Calculated properties

compound & symmetry & functional & energy of formation [eV per atom] \\
\hline
LiNpO$_{2}$(AsO$_{4}$) & P$\bar{1}$ & r²SCAN & -2.30 \\